Calculated properties

crystal, symmetry, case, theory, remark, result
ScAlO3 perovskite, Pnma, "interstitial Sc, in the growth that favours it most", r²SCAN with HSE06 band edges, further charges may be stable, formation energy at the VBM for charge state +3 -5.38 eV; formation energy at the VBM for charge state +2 -0.70 eV
tetragonal MgHgTe2 (magnesium mercury telluride), I-42d, "gadolinium-for-mercury substitution (Gd(Hg)), in the growth regime where the defect forms most readily", r²SCAN+rVV10 with HSE06 band edges, further charges may be stable, formation energy at the VBM for charge state +1 0.30 eV; formation energy at the VBM for charge state -1 3.46 eV
rocksalt barium monosulfide, Fm-3m, "nitrogen-for-sulfur substitution (N(S)), in the growth regime where the defect forms most readily", r²SCAN+rVV10 with HSE06 band edges, further charges may be stable, formation energy at the VBM for charge state +3 -1.08 eV
γ-magnesium orthogermanate, -, "chlorine-for-oxygen substitution (Cl(O)), in the growth regime where the defect forms most readily", r²SCAN with HSE06 band edges, -, formation energy at the VBM for charge state +1 -0.65 eV
monoclinic Hf3SnO8 (hafnium tin oxide), P2, "antisite tin on the hafnium sublattice (Sn(Hf)), 1c site at fractional coordinates (0.5, 0.5, 0), growth optimized for forming this defect", r²SCAN with HSE06 band edges, further charges may be stable, formation energy at the VBM for charge state 0 -0.03 eV
BaCa2(CO3)2F2, Cmcm, "S on F's site, in the growth that favours it most", r²SCAN with HSE06 band edges, -, formation energy at the VBM for charge state +2 -0.66 eV; formation energy at the VBM for charge state +1 0.21 eV
M-holmium orthotantalate, -, "tungsten-for-tantalum substitution (W(Ta)), in the growth regime where the defect forms most readily", r²SCAN with HSE06 band edges, further charges may be stable, formation energy at the VBM for charge state +1 -3.54 eV; formation energy at the VBM for charge state 0 0.45 eV; formation energy at the VBM for charge state -1 5.16 eV; formation energy at the VBM for charge state -2 10.66 eV
hexagonal Ba3(BO3)As, P6_3/mmc, "interstitial hydrogen (H(i)), in the growth regime where the defect forms most readily", r²SCAN with HSE06 band edges, -, formation energy at the VBM for charge state +1 0.16 eV
monoclinic Ag2Al2Te3Se, C2, "manganese-for-aluminum substitution (Mn(Al)), in the growth regime where the defect forms most readily", r²SCAN+rVV10 with HSE06 band edges, further charges may be stable, formation energy at the VBM for charge state 0 1.03 eV; formation energy at the VBM for charge state -1 1.27 eV